formula	symmetry	system	functional	remark	result
phosphosilicate glass (PSG) with P:Si = 1:8 (Si<sub>32</sub>P<sub>4</sub>O<sub>74</sub> model)	-	reaction Si-O + HBr → Si-Br + H-O of one molecule with one Si-O bond, for one 1.63 Å Si–O bond selected for low product energy, attacked Si coordinated by 4 O, leaving O by 2 Si, Si–O–Si angle 137°	rev-vdW-DF2 on r2SCAN+rVV10 geometries	not checked against measurements; the glass is a bond-switching model	initial-state energy (molecule next to the bond) referenced to the free gas and the bare glass -0.41 eV
the reaction SiCl2I* → SiCl2* + I* on Mo/Si-terminated tetragonal MoSi2(110)	-	-	harmonic transition-state theory on RPBE//rev-vdW-DF2	-	log10 of the forward rate constant in s⁻¹ at 200 °C 13.0; log10 of the forward rate constant in s⁻¹ at 300 °C 13.1; log10 of the forward rate constant in s⁻¹ at 400 °C 13.1; log10(k<sub>rev</sub>/s⁻¹) at 300 °C, per site at unit coverages 11.6
Al3Sc	Pm-3m	Cl on Al's site	LAK + defect scattering theory	not checked against measurements	specific residual resistivity (dilute limit) 24.5 μΩ cm per at.%
loss of one H atom from adsorbed CH<sub>3</sub>CCH<sub>2</sub> to the Cu(111) surface, leaving CH<sub>2</sub>CCH<sub>2</sub>* and H*	-	-	RPBE//rev-vdW-DF2	-	barrier height from the adsorbed reactant to the transition state 1.15 eV
borophosphosilicate glass with a 3:2:14 molar ratio of boron to phosphorus to silicon (model composition Si<sub>28</sub>B<sub>6</sub>P<sub>4</sub>O<sub>75</sub>)	-	reaction B-O + HCl → B-Cl + H-O of one molecule with one B-O bond, one site selected for a low-lying product, d(B–O) = 1.35 Å, ∠B–O–Si = 134°, attacked B with 3 O neighbors, leaving O with 1 B and 1 Si	rev-vdW-DF2 on r2SCAN+rVV10 geometries	the same calculation in r2SCAN+rVV10 missed its lab check on reaction energies; the glass is a bond-switching model; the attacked bond doesn't fully break	reaction energy relative to the gas-phase molecule and the pristine glass (negative = exothermic) -0.42 eV
cubic magnesium oxide (MgO)	Fm-3m	point defect P<sub>O</sub>, ground-state structure at each charge state q	HSE	not checked against measurements	diagonal component of the isotropic elastic dipole tensor, P<sub>11</sub> = P<sub>22</sub> = P<sub>33</sub> (charge state -1, E<sub>F</sub> at VBM, positive for lattice expansion) 25.8 eV
(10-11) boundary between twin-related grains of WC-type TaN	-	-	r2SCAN + Landauer transport	this method missed its lab check on pure metals' clean boundaries; sensitive to the cell, as the crystal has few channels	RA 59.9 fΩ m²; mean electron reflectance 64.6 %; area-normalized Landauer conductance 0.01079 ×10¹⁵ S/m²
beta-silicon nitride	P6<sub>3</sub>/m	nitrogen vacancies, N Wyckoff site 6h, +1 charge state, without phonon-carrier scattering, isotropic average	r2SCAN + T-matrix and Boltzmann transport	this method missed its lab check on dopants that give free carriers; the defect's scattering is probably a little low; this method makes the pure crystal's conductivity far too high; a defect's relative effect may be much too large; a lower structure may have been missed; this charge state may not be the stable one	defect concentration for a 10% reduction in lattice thermal conductivity at room temperature 4.3e+18 cm⁻³; defect concentration for a 50% reduction in lattice thermal conductivity at room temperature 6.7e+19 cm⁻³